First-principles data

[hybrid DFT (HSE06)] InGaZnO4 in P2/m, N on O's site next to interstitial H, with its cations ordered, on the O site with 2 Ga + 2 Zn neighbours at a mean 2.03 Å, net spin 1 μB at charge +3 and 0 μB at charge +2, in a metastable form at charge +2 (remark: one charge is never the lowest (negative U); the pair isn't bound at some charges; such values missed their lab check): E_rel (q = +3, from the q = +2 geometry) = 1.29 eV, dimensionless Huang–Rhys coupling constant S for the defect relaxing in charge state +3 from its charge +2 geometry = 42, effective phonon energy ħΩ in charge state +3, along the +3/+2 configuration coordinate = 27 meV, E_rel (q = +2, from the q = +3 geometry) = 1.52 eV, dimensionless Huang–Rhys coupling constant S for the defect relaxing in charge state +2 from its charge +3 geometry = 40, effective phonon energy ħΩ in charge state +2, along the +3/+2 configuration coordinate = 35 meV
[DD-r2SCAN] beta-silicon nitride in P6_3/m, Si-site Hf neighboring a vacant N site, 3-fold Si-coordinated N site, mean distance 1.73 Å, total magnetic moment 1 μB for q = 0 and 0 μB for q = -1 (remark: such values missed their lab check): E_rel (q = 0, from the q = -1 geometry) = 0.79 eV, dimensionless Huang–Rhys coupling constant S for the defect relaxing in charge state 0 from its charge -1 geometry = 15, effective phonon energy ħΩ in charge state 0, along the 0/-1 configuration coordinate = 42 meV, E_rel (q = -1, from the q = 0 geometry) = 0.80 eV, dimensionless Huang–Rhys coupling constant S for the defect relaxing in charge state -1 from its charge 0 geometry = 15, effective phonon energy ħΩ in charge state -1, along the 0/-1 configuration coordinate = 44 meV
[DD-r2SCAN] sinoite (disilicon dinitride oxide), Si-site Ni, spin magnetic moments of 5 and 4 μB in charge states +1 and 0, respectively (remark: the spin is unsure; such values missed their lab check): E_rel (q = +1, from the q = 0 geometry) = 0.92 eV, dimensionless Huang–Rhys coupling constant S for the defect relaxing in charge state +1 from its charge 0 geometry = 17, effective phonon energy ħΩ in charge state +1, along the +1/0 configuration coordinate = 45 meV, E_rel (q = 0, from the q = +1 geometry) = 1.09 eV, dimensionless Huang–Rhys coupling constant S for the defect relaxing in charge state 0 from its charge +1 geometry = 18, effective phonon energy ħΩ in charge state 0, along the +1/0 configuration coordinate = 52 meV
[hybrid DFT (HSE06)] silicon-I, substitutional In neighboring substitutional Zn, spin magnetic moments of 1 and 0 μB in charge states 0 and -1, respectively (remark: such values missed their lab check): E_rel (q = 0, from the q = -1 geometry) = 0.03 eV, dimensionless Huang–Rhys coupling constant S for the defect relaxing in charge state 0 from its charge -1 geometry = 1.6, effective phonon energy ħΩ in charge state 0, along the 0/-1 configuration coordinate = 21 meV, E_rel (q = -1, from the q = 0 geometry) = 0.05 eV, dimensionless Huang–Rhys coupling constant S for the defect relaxing in charge state -1 from its charge 0 geometry = 2.1, effective phonon energy ħΩ in charge state -1, along the 0/-1 configuration coordinate = 26 meV